reaction CCl(g) + e⁻ → C⁺(g) + Cl⁻(g) + e⁻ by PBE0-D3(BJ)//ωB97X-D3(BJ) (remark: not checked against measurements) -> thermochemical threshold energy at 0 K 12.30 eV
gas-phase ion-pair formation e⁻ + ZnCl(OMe) → ZnCl⁻ + OCH3⁺ (rearranged) + e⁻ by PBE0-D3(BJ)//ωB97X-D3(BJ) (remark: not checked against measurements) -> thermochemical threshold energy at 0 K 8.56 eV
gas-phase dissociative electron attachment e⁻ + TaCl4(NHMe) → TaCl4⁻ + NHMe by PBE0-D3(BJ)//ωB97X-D3(BJ) (remark: not checked against measurements; a ground state's spin is unsure) -> thermochemical threshold energy at 0 K 1.58 eV
gas-phase dissociative ionization e⁻ + ZnCl(NEtMe) → ZnCl + NEtMe⁺ (rearranged) + 2 e⁻ by r2SCAN-D4//ωB97X-D3(BJ) (remark: not checked against measurements) -> thermochemical threshold energy at 0 K 8.06 eV
gas-phase dissociative ionization e⁻ + Ge(SiMe3)Cl3 → GeCl3 + SiMe3⁺ + 2 e⁻ by r2SCAN-D4//ωB97X-D3(BJ) (remark: not checked against measurements) -> thermochemical threshold energy at 0 K 9.48 eV
the gas-phase dissociative electron attachment e⁻ + ReBr5 → ReBr4 + Br⁻ by PBE0-D3(BJ)//ωB97X-D3(BJ) (remark: not checked against measurements) -> thermochemical threshold energy at 0 K -1.15 eV
gas-phase ion-pair formation e⁻ + Hf(tBu)Cl3 → HfCl3⁻ + tBu⁺ + e⁻ by ωB97M-V//ωB97X-D3(BJ) (remark: not checked against measurements) -> thermochemical threshold energy at 0 K 8.27 eV
dissociative ionization of gaseous GaF(OH)2 into Ga(OH)2 + F⁺ + 2 e⁻ by electron impact by r2SCAN-D4//ωB97X-D3(BJ) (remark: not checked against measurements) -> thermochemical threshold energy at 0 K 22.75 eV